First-principles data

ordered Hf0.5Ti0.5Ge in Amm2, #38 by DFT-PBEsol → density of states within about 0.2 eV of the Fermi energy 0.423 states/eV per atom, Fermi-surface average of vF 4.019 10⁵ m/s
WMoSi4 in C2/m, (100) surface, 15.6 Å film by DFT-PBE → density of states within about 0.2 eV of the Fermi energy 0.301 states/eV per atom
NiAs-type CrTe in P63/mmc by DFT (LDA) → density of states within about 0.2 eV of the Fermi energy 0.637 states/eV per atom, Fermi-surface average of vF 3.771 10⁵ m/s, spin polarization near EF 37.71 %, highest spin moment of any atom 3.837 μ_B; vs measured: ordered moment = 2.45 μB (NiAs type, for Cr)
TaHfC2 in P4/mmm, #123, (110) face, 4.5 Å film by DFT-PBEsol → density of states within about 0.2 eV of the Fermi energy 0.275 states/eV per atom
NbTa5N6 in P-62m, #189, (10-10) face, 9.0 Å film by DFT-PBEsol → density of states within about 0.2 eV of the Fermi energy 0.459 states/eV per atom
Bi3Se4 in R-3m by DFT (LDA) → density of states within about 0.2 eV of the Fermi energy 0.390 states/eV per atom
Hg2Ca3, (100)-oriented slab, about 8 Å thick, with Tl for the outermost Hg by DFT-PBE → density of states within about 0.2 eV of the Fermi energy 0.987 states/eV per atom
Pd, (10-10)-oriented slab, about 9 Å thick, with Ni for the outermost Pd by DFT (LDA) → density of states within about 0.2 eV of the Fermi energy 1.940 states/eV per atom, spin polarization near EF -57.32 %, highest spin moment of any atom 0.784 μ_B
NbSiC2 in R3m, #160, (11-20) face, 4.8 Å film by DFT-r2SCAN → density of states within about 0.2 eV of the Fermi energy 0.233 states/eV per atom
ordered InP0.5As0.5, (11-20)-oriented slab, about 10 Å thick ({110} on the underlying cubic axes) by RPBE → density of states within about 0.2 eV of the Fermi energy 0.542 states/eV per atom
D022 Al3Ti, (100) face, 7.6 Å film by WC → density of states within about 0.2 eV of the Fermi energy 0.730 states/eV per atom
body-centered cubic Mo, (001) face, 15.8 Å film by DFT-PBEsol → density of states within about 0.2 eV of the Fermi energy 0.874 states/eV per atom
pyrite-type PdSe2, (110) face, 4.4 Å film by DFT-PBE → density of states within about 0.2 eV of the Fermi energy 0.622 states/eV per atom
fluorite-type CuAl2 by rSCAN → density of states within about 0.2 eV of the Fermi energy 0.269 states/eV per atom, Fermi-surface average of vF 11.91 10⁵ m/s
Fe2AsCl in P4mm, #99, two-dimensional crystal, 4 layers by DFT (LDA) → density of states within about 0.2 eV of the Fermi energy 0.522 states/eV per atom, spin polarization near EF 21.58 %, highest spin moment of any atom 2.241 μ_B
Ga2NbTi in Pmmm, #47, (110) face, 11.4 Å film by DFT (LDA) → density of states within about 0.2 eV of the Fermi energy 0.898 states/eV per atom